Computed values

Calculations on a V atom (in C3H8O2V; bonded to 2 O and H, and to O of the surface) of the adsorbed product of the step O-VO(OiPr)2* → O-VHO(OiPr)* + Me2C=O (earlier: VO(OiPr)3 binds at O-H and loses OiPr as iPrOH) on α-cristobalite SiO2(101) with 4.9 single silanols per nm² (coverage 0.61 per nm²) with r2SCAN on r2SCAN+rVV10 geometries (remark: the product may have lower forms) yield a ground-state QTAIM charge of V of 2.04 e. Calculations on interstitial V in amorphous Ta50Si20N30 (initially placed in the largest voids and relaxed, averaged over sites) with r²SCAN (remark: a learned potential made the glass) yield a Bader charge of V at the saddle point of the lowest-barrier hop of 0.83 e, a Bader volume of V at the saddle point of the lowest-barrier hop of 11.2 Å^3, an atomic magnetic moment of V at the saddle of the minimum-barrier hop of 0.5 μB and a first-neighbor distance of V at the saddle of the hop with the lowest activation energy of 2.10 angstrom. With r²SCAN, we obtain for vanadium in place of an niobium atom in amorphous Ni60Nb40 (averaged over the different sites) (remark: a learned potential made the glass) a QB(V) of 0.81 e, a Bader atomic volume of V of 11.9 Å^3, a magnetic moment of the vanadium atom, m(V) of 1.60 μB and a shortest interatomic distance from V of 2.56 angstrom. With r²SCAN, we obtain for vanadium on a lattice site in osmium (P63/mmc) a net Bader charge of vanadium of 1.26 e, a V site moment, m(V) of 0 μB, an Ω_rel of -0.9 Å^3 and a shortest V-Os interatomic distance of 2.66 angstrom. Calculations on interstitial V in amorphous Ir45Ta55 (initially placed in the largest voids and relaxed, averaged over sites) with r²SCAN (remark: a learned potential made the glass) yield a net Bader charge on V in the relaxed resting position of 0.71 e, a volume of the Bader basin of V at its resting site of 10.9 Å^3, a V magnetic moment at the energy minimum of 0.2 μB and an equilibrium distance between V and the closest atom of 2.41 angstrom. Calculations on substitutional vanadium on the silicon site in iridium monosilicide (Pnma) with r²SCAN yield a net Bader charge of vanadium of 1.37 e, a V site moment, m(V) of 0 μB, an Ω_rel of 2.7 Å^3, a shortest V-Ir interatomic distance of 2.38 angstrom and a shortest V-Si interatomic distance of 2.77 angstrom. With r²SCAN, we obtain for an interstitial hydrogen atom adjacent to substitutional vanadium on the silicon site in 4H-silicon carbide (4H polytype, charge +2, on the Si site with 4 C at 1.88 to 1.89 Å, atom: V with 4 C at 1.89 to 2.06 Å, 1 H at 1.93 Å and 3 Si at 2.52 Å, part of the defect) a V Bader charge q (ground state) of 1.54 e.